* γ-Sr$_2$GeSe$_4$: an optimally tuned hybrid (PBE-based, with a spin-orbit correction) calculated excess of the least direct gap over the band gap, by the optimally tuned hybrid 0.08 eV
* barite-type KClO$_4$: an optimally tuned hybrid (PBE-based) calculated excess of the least direct gap over the band gap, by the optimally tuned hybrid 0.04 eV, tuned share of exact exchange at short range 45.7 %, spread of the Wannier function that it's tuned on 2.64 Å²
* Cu$_2$ZrSeS$_2$ (C2/m): an optimally tuned hybrid (PBE-based, with a spin-orbit correction) calculated excess of the least direct gap over the band gap, by the optimally tuned hybrid 0.28 eV
* orthorhombic LiGaSe$_2$: an optimally tuned hybrid (PBE-based, with a spin-orbit correction) calculated excess of the least direct gap over the band gap, by the optimally tuned hybrid 0.00 eV
* α-Na$_2$MoO$_4$: an optimally tuned hybrid (PBE-based, with a spin-orbit correction) calculated excess of the least direct gap over the band gap, by the optimally tuned hybrid 0.02 eV
* SrCuSeF (P4/nmm): an optimally tuned hybrid (PBE-based, with a spin-orbit correction) calculated excess of the least direct gap over the band gap, by the optimally tuned hybrid 0.00 eV
* Cu$_2$InBS$_4$ (I-4): an optimally tuned hybrid (PBE-based, with a spin-orbit correction) calculated excess of the least direct gap over the band gap, by the optimally tuned hybrid 0.00 eV
* HfO2 (Pca21): an optimally tuned hybrid (PBE-based, with a spin-orbit correction) calculated excess of the least direct gap over the band gap, by the optimally tuned hybrid 0.28 eV
* wurtsalt ZnZrN$_2$ (P3m1): an optimally tuned hybrid (PBE-based, with a spin-orbit correction) calculated excess of the least direct gap over the band gap, by the optimally tuned hybrid 0.69 eV
* LiVN$_2$ (Pna2$_1$): an optimally tuned hybrid (PBE-based) calculated excess of the least direct gap over the band gap, by the optimally tuned hybrid 0.40 eV, tuned share of exact exchange at short range 10.1 %, spread of the Wannier function that it's tuned on 1.88 Å²